DFT-PBE gives intermetallic IrPd (space group P4/mmm, tetragonal) a resistivity times mean free path, ρλ (along c) of 4.898 10⁻¹⁶ Ω m² and an energy of mixing from Pd and Ir in the Fm-3m structure of 187.5 meV/atom.
DFT-PBE predicts that Sc at the Hf position (ScHf) in zinc hafnium oxide (Zn$_{2}$HfO$_{4}$) (space group Fd$\bar{3}$m, cubic) (1 in 4) has a lattice constant a of 8.750 Å, a mean distance from the doped site to its 4 nearest neighbours of 2.007 Å and a change in volume per atom of -0.729 %.
Stillinger-Weber (force field) gives CdHgZnTe3 (space group Imm2) a bulk modulus of 46 GPa.
PBE+D3(BJ) predicts that P substituting for Se in Hf2SeTe3 (space group P3m1) (1 in 4) has a lattice constant a of 3.830 Å, a lattice constant c of 13.30 Å, a mean distance from the doped site to its 3 nearest neighbours of 2.565 Å and a change in volume per atom of 1.121 %.
DFT-r2SCAN gives Cd$_{3}$SeTe$_{2}$ (space group Imm2, orthorhombic) a calculated band gap of 0.98 eV.
DFT-PBEsol gives a (11$\bar{2}$0)-oriented surface of GaAlNAs (space group R3m, rhombohedral) (7.1 Å film) (remark: doubtful: it includes the strain energy of another functional's geometry) a surface energy of 0.27 J/m2.
DFT-PBEsol predicts that a (1 0 0)-oriented surface of magnesium zinc oxide (Mg$_{3}$Zn$_{2}$O$_{5}$) (space group C2/m, monoclinic) (8.7 Å film) has an electron affinity of 4.07 eV.
r2SCAN+rVV10 predicts that aluminum indium gallium phosphide (AlIn$_{2}$Ga$_{2}$P$_{5}$) (space group I$\bar{4}$m2, tetragonal) has a bulk modulus of 82 GPa.